wet-etch step in which aqueous HF2⁻ breaks the Si-N bond of the SiCN cluster model Si(NH2)3-NHCH3, associative pathway, 3 additional explicit waters, etchant concentration 1 mol/L / LC-ωPBE-D3(BJ)/SMD//B3LYP-D4 (remark: this method missed its lab check; the change with temperature is unreliable; ωB97M-V's Si-N barriers are far below those from measured etch rates) / log10 of the Eyring rate per bond in s⁻¹ (80 °C, 1 mol/L of etchant): 6.6
the aqueous cleavage of the Si-N bond of Si(NH2)2F-NHSiH3 (a cluster model of silicon nitride) by HF, 3 further explicit waters, etchant at 1 mol/L, associative path / LC-ωPBE-D3(BJ)/SMD//B3LYP-D4 (remark: this method missed its lab check; the change with temperature is unreliable; probably overstates the barrier, as another protonated group would leave first; another path, with a much lower barrier, may be taken instead; ωB97M-V's Si-N barriers are far below those from measured etch rates) / log10 of the Eyring rate per bond in s⁻¹ (80 °C, 1 mol/L of etchant): 4.1
Si–O bond cleavage in SiF3-OAs(OH)2 (a cluster model of As-doped oxide) by aqueous HF, associative pathway, 3 additional explicit waters, etchant concentration 1 mol/L / ωB97M-V/C-PCM//B3LYP-D4 (remark: this method missed its lab check; the change with temperature is unreliable) / log10 of the Eyring rate per bond in s⁻¹ (80 °C, 1 mol/L of etchant): 4.3
ethylenediamine-assisted hydrolysis of the Si–N bond in the silicon nitride cluster model Si(NH2)3-NHSiH3 in aqueous solution, associative pathway, 3 additional explicit waters, etchant concentration 1 mol/L / LC-ωPBE-D3(BJ)/SMD//B3LYP-D4 (remark: this method missed its lab check; the change with temperature is unreliable; probably overstates the barrier, as another protonated group would leave first; ωB97M-V's Si-N barriers are far below those from measured etch rates) / log10 of the Eyring rate per bond in s⁻¹ (80 °C, 1 mol/L of etchant): 1.5
scission by HF(aq) with HCl(aq) of the Si–N bond in the Si(OH)3-NH2 cluster model of SiN_x, reactants plus 3 explicit H2O, preformed etchant complex conc. 1 M, associative mechanism / PBE0-D3(BJ)/SMD//B3LYP-D4 (remark: this method missed its lab check; the change with temperature is unreliable; ωB97M-V's Si-N barriers are far below those from measured etch rates) / log10 of the Eyring rate per bond in s⁻¹ (80 °C, 1 mol/L of preassociated etchant): 9.8
aqueous cleavage of the B-O bond of B(OH)2-OSi(OH)3 (a cluster model of borosilicate glass) by F⁻ with NH4⁺, reactants plus 3 explicit H2O, preformed etchant complex conc. 1 M, associative mechanism / ωB97M-V/C-PCM//B3LYP-D4 (remark: this method missed its lab check; the change with temperature is unreliable) / log10 of the Eyring rate per bond in s⁻¹ (80 °C, 1 mol/L of preassociated etchant): 3.2
the aqueous cleavage of the Zn-O bond of Zn(OH)(H2O)2-OZn(OH)(H2O)2 (a cluster model of an oxide of In, Ga, Zn or Sn, such as IGZO or ITO) by HCl, 3 further explicit waters, etchant at 1 mol/L, its parts already together, a path on which the metal first binds the new group / r2SCAN-D4/SMD//B3LYP-D4 (remark: this method missed its lab check; the change with temperature is unreliable; the metal has fewer neighbors than in many solids, so may react far more easily than its film; the metal may hold too few waters; ωB97M-V's barriers on metals are below measured ones; forms with a further bridge, which can be much lower, were left out) / log10 of the Eyring rate per bond in s⁻¹ (80 °C, 1 mol/L of preassociated etchant): 6.5
wet-etch step in which aqueous OH⁻ breaks the Si-O bond of the SiO2 cluster model SiF3-OSiF3, associative pathway, 3 additional explicit waters, etchant concentration 1 mol/L / LC-ωPBE-D3(BJ)/SMD//B3LYP-D4 (remark: this method missed its lab check; the change with temperature is unreliable) / log10 of the Eyring rate per bond in s⁻¹ (80 °C, 1 mol/L of etchant): 4.6
OH⁻-induced Ge–Ge cleavage of Ge(GeH3)F2-GeH3 in water (cluster model for Ge), associative pathway, 3 additional explicit waters, etchant concentration 1 mol/L / ωB97M-V/C-PCM//B3LYP-D4 (remark: this method missed its lab check; the change with temperature is unreliable; ωB97M-V's barriers for Ge and SiGe are far above those from measured etch rates) / log10 of the Eyring rate per bond in s⁻¹ (80 °C, 1 mol/L of etchant): -1.4
Al–O bond scission in Al(OH)F(H2O)-OAl(OH)2(H2O), a molecular model of Al2O3, via acidic hydrolysis with H3O⁺ in water, 1 M etchant, +3 explicit H2O, hydrolytic cleavage / PBE0-D3(BJ)/SMD//B3LYP-D4 (remark: this method missed its lab check; the change with temperature is unreliable; the metal has fewer neighbors than in many solids, so may react far more easily than its film; the metal may hold too few waters; ωB97M-V's barriers on metals are below measured ones; forms with a further bridge, which can be much lower, were left out) / log10 of the Eyring rate per bond in s⁻¹ (80 °C, 1 mol/L of etchant): 4.2 / log10 of the Eyring rate per bond in s⁻¹ (160 °C, 1 mol/L of etchant): 5.4
aqueous cleavage of the Sn-O bond of Sn(OH)3-OGa(OH)2(H2O) (a cluster model of an oxide of In, Ga, Zn or Sn, such as IGZO or ITO) by F⁻, 3 additional explicit waters, etchant concentration 1 mol/L, via initial coordination of the entering group to the metal / ωB97M-V/C-PCM//B3LYP-D4 (remark: this method missed its lab check; the change with temperature is unreliable; the metal has fewer neighbors than in many solids, so may react far more easily than its film; the metal may hold too few waters; ωB97M-V's barriers on metals are below measured ones; forms with a further bridge, which can be much lower, were left out) / log10 of the Eyring rate per bond in s⁻¹ (80 °C, 1 mol/L of etchant): 5.7
aqueous reaction in which H2O2 oxidizes the germanium cluster model Ge(GeH3)3-H at its Ge–H bond, 3 extra explicit waters, c(etchant) = 1 mol/L, oxidation in one step / r2SCAN-D4/SMD//B3LYP-D4 (remark: this method missed its lab check; the change with temperature is unreliable; B3LYP-D4 and ωB97M-V disagree, so the saddle may be misplaced; ωB97M-V's barriers for Ge and SiGe are far above those from measured etch rates) / log10 of the Eyring rate per bond in s⁻¹ (80 °C, 1 mol/L of etchant): -0.2
wet-etch step in which aqueous OH⁻ breaks the Si-N bond of the SiBN cluster model Si(OH)3-NHBH2, associative pathway, 3 additional explicit waters, etchant concentration 1 mol/L / PBE0-D3(BJ)/SMD//B3LYP-D4 (remark: this method missed its lab check; the change with temperature is unreliable; ωB97M-V's Si-N barriers are far below those from measured etch rates) / log10 of the Eyring rate per bond in s⁻¹ (80 °C, 1 mol/L of etchant): 1.7
the aqueous cleavage of the Si-N bond of SiH(OH)2-NHSiH3 (a cluster model of silicon nitride) by OH⁻, 3 further explicit waters, etchant at 1 mol/L, associative path / LC-ωPBE-D3(BJ)/SMD//B3LYP-D4 (remark: this method missed its lab check; the change with temperature is unreliable; ωB97M-V's Si-N barriers are far below those from measured etch rates) / log10 of the Eyring rate per bond in s⁻¹ (80 °C, 1 mol/L of etchant): 4.3
the aqueous oxidation of the Si-Si bond of SiH-Si at a corner of a ten-atom cage cut from silicon and capped with H, as on a (111) face (a cluster model of silicon) by peracetic acid, 3 further explicit waters, etchant at 1 mol/L, one-step oxidation / PBE0-D3(BJ)/SMD//B3LYP-D4 (remark: this method missed its lab check; the change with temperature is unreliable) / log10 of the Eyring rate per bond in s⁻¹ (80 °C, 1 mol/L of etchant): -4.3
aqueous-phase scission of the hafnium–oxygen bond in Hf(OH)3-OHf(OH)3 (a molecular model for HfO2) by the F⁻ ion, no further explicit waters, etchant at 1 mol/L, a path on which the metal first binds the new group / r2SCAN-D4/SMD//B3LYP-D4 (remark: this method missed its lab check; the change with temperature is unreliable; the metal has fewer neighbors than in many solids, so may react far more easily than its film; the metal may hold too few waters; with so few waters the separated reactants lie too high, so the etchant seems too reactive; ωB97M-V's barriers on metals are below measured ones; forms with a further bridge, which can be much lower, were left out) / log10 of the Eyring rate per bond in s⁻¹ (80 °C, 1 mol/L of etchant): -1.9
Si–O bond cleavage by aqueous F⁻ in the low-k organosilicate cluster model Si(CH3)2F-OSiH3, associative pathway, 3 additional explicit waters, etchant concentration 1 mol/L / r2SCAN-D4/SMD//B3LYP-D4 (remark: this method missed its lab check; the change with temperature is unreliable) / log10 of the Eyring rate per bond in s⁻¹ (80 °C, 1 mol/L of etchant): 1.7
the aqueous cleavage of the Y-O bond of YCl2(H2O)-OY(OH)2(H2O) (a cluster model of Y2O3) by F⁻, 3 further explicit waters, etchant at 1 mol/L, a path on which the metal first binds the new group / ωB97M-V/C-PCM//B3LYP-D4 (remark: this method missed its lab check; the change with temperature is unreliable; the metal has fewer neighbors than in many solids, so may react far more easily than its film; the metal may hold too few waters; ωB97M-V's barriers on metals are below measured ones; forms with a further bridge, which can be much lower, were left out) / log10 of the Eyring rate per bond in s⁻¹ (80 °C, 1 mol/L of etchant): 2.4
reaction of aqueous OH⁻ with SiH2(SiH3)-Br (a cluster model of Si after halogen etching) that breaks the Si-Br bond, reactants plus 3 explicit H2O, etchant conc. 1 M, direct non-adduct route / r2SCAN-D4/SMD//B3LYP-D4 (remark: this method missed its lab check; the change with temperature is unreliable; rough, as its top isn't a saddle) / log10 of the Eyring rate per bond in s⁻¹ (80 °C, 1 mol/L of etchant): 7.0
H2O2-mediated oxidation of the silicon model compound Si(SiH3)2(OH)–H at the Si–H bond in aqueous solution, stepwise oxidation mechanism, 3 additional explicit waters, etchant concentration 1 mol/L / LC-ωPBE-D3(BJ)/SMD//B3LYP-D4 (remark: this method missed its lab check; the change with temperature is unreliable) / log10 of the Eyring rate per bond in s⁻¹ (80 °C, 1 mol/L of etchant): -11.1
hydrolysis of the Si–Sn bond in the SiGeSn cluster model SiF3-SnH3 by H2O in aqueous solution, associative mechanism, in pure water, 3 extra water molecules treated explicitly / DLPNO-CCSD(T)/CBS//B3LYP-D4 plus ωB97M-V/SMD solvation (remark: this method missed its lab check; the change with temperature is unreliable) / log10 of the Eyring rate per bond in s⁻¹ (80 °C, in pure water): 1.8 / log10 of the Eyring rate per bond in s⁻¹ (160 °C, in pure water): 2.2
HF-mediated Si–Ge bond scission in the SiGe model cluster SiH(OH)2-GeH3 in water, associative pathway, 3 additional explicit waters, etchant concentration 1 mol/L / DLPNO-CCSD(T)/CBS//B3LYP-D4 plus ωB97M-V/SMD solvation (remark: this method missed its lab check; the change with temperature is unreliable; ωB97M-V's barriers for Ge and SiGe are far above those from measured etch rates) / log10 of the Eyring rate per bond in s⁻¹ (80 °C, 1 mol/L of etchant): 1.6
Si-N cleavage by F⁻(aq) + NH4⁺(aq) in SiF3-N(SiH3)2 (SiN cluster model), reactants plus 3 explicit H2O, preformed etchant complex conc. 1 M, associative mechanism / r2SCAN-D4/SMD//B3LYP-D4 (remark: this method missed its lab check; the change with temperature is unreliable; ωB97M-V's Si-N barriers are far below those from measured etch rates) / log10 of the Eyring rate per bond in s⁻¹ (80 °C, 1 mol/L of preassociated etchant): 7.1
Si(NH2)-NH + H3PO4 reaction (aq, Si–N cleavage, corner site of the Si4(NH)6 cage model of silicon nitride, other corners bearing H), reactants plus 3 explicit H2O, etchant conc. 1 M, direct non-adduct route / r2SCAN-D4/SMD//B3LYP-D4 (remark: this method missed its lab check; the change with temperature is unreliable; ωB97M-V's Si-N barriers are far below those from measured etch rates) / log10 of the Eyring rate per bond in s⁻¹ (80 °C, 1 mol/L of etchant): 9.5 / log10 of the Eyring rate per bond in s⁻¹ (160 °C, 1 mol/L of etchant): 8.9